monoclinic In2Sb2TeSe5 in Pm, #6 was studied in HISS (remark: doubtful: it includes the strain energy of another functional's geometry), where its enthalpy of mixing ΔH_mix from the R3m end members InSbTe3 and InSbSe3 equals 21.05 meV per atom.
Within HISS, monoclinic In2Sb2Te3Se3 in Pm, #6 (remark: doubtful: it includes the strain energy of another functional's geometry) is found to have an enthalpy of mixing ΔH_mix from the R3m end members InSbTe3 and InSbSe3 of 11.66 meV per atom.